r²SCAN predicts that AgAl<sub>7</sub> intermetallic (R-3m, no. 166) has a density of states at the Fermi level of 0.33 per eV per atom.
r²SCAN predicts that Nb<sub>2</sub>NiRh intermetallic (I4/mmm, no. 139) has a formation energy per atom of -0.29 eV atom⁻¹.
r²SCAN gives yttrium ruthenium iridium carbide (YRu<sub>2</sub>IrC) (P4/mmm, no. 123) an average atomic basin volume of yttrium from Bader analysis of 12.7 Å^3, an average atomic basin volume of ruthenium from Bader analysis of 16.3 Å^3, an average atomic basin volume of iridium from Bader analysis of 18.4 Å^3 and an average atomic basin volume of carbon from Bader analysis of 7.7 Å^3.
r²SCAN predicts that lanthanum chromium oxide (La<sub>6</sub>CrO<sub>12</sub>) (R-3, no. 148) has a pressure derivative of the band gap of -3.1 meV/GPa, a calculated V(dE_g/dV) of 0.40 eV, a calculated V(∂E<sub>g</sub>^dir/∂V) of 0.40 eV and a bulk modulus of 128 GPa.
r2SCAN+U gives Eu2ScMoO6 (P21/c) a net spin moment of 1.50 μ_B/atom.
r²SCAN predicts that strontium calcium zinc nitride (SrCaZnN<sub>2</sub>) (I4mm, no. 107) has a formation energy per atom of -0.76 eV atom⁻¹.
r2SCAN+U predicts that Co<sub>2</sub>O<sub>3</sub>F (Cmce, no. 64) has a bulk modulus B of 192 GPa.
r²SCAN gives Mn2Zn5 (C2/c) a 3d-projected electron count per Mn site in the occupied bands of 5.8, a mean energy of the filled manganese 3d states measured from the Fermi level of -2.97 eV, a 3d-projected electron count per Zn site in the occupied bands of 10 and a mean energy of the filled zinc 3d states measured from the Fermi level of -7.76 eV.
r²SCAN gives SbP<sub>4</sub>O<sub>12</sub> (P-1, no. 2) a ΔE<sub>hull</sub> of 48 meV/atom, a cohesive energy E<sub>c</sub> of 4.98 eV atom⁻¹, a mass per unit volume of 3.12 g cm⁻³ and a formation energy with SOC of -2.030 eV atom⁻¹.
r2SCAN+rVV10 predicts that K2Ce2CrSe6 (C2/m) has a shortest Cr–Se distance of 2.61 Å, a shortest Ce–Se distance of 2.89 Å and a shortest K–Se distance of 3.26 Å.
r²SCAN predicts that double perovskite LiPr<sub>2</sub>IrO<sub>6</sub> has an average spin moment m<sub>s</sub> per Ir site including the moments it induces of 2 Bohr magnetons.
r²SCAN gives LaVAs3 (Pbcm) an unsigned quadrupole coupling constant (QCC) of V of 2.35 MHz and a highest zero-field quadrupole resonance frequency of the V nuclei of 0.503 MHz.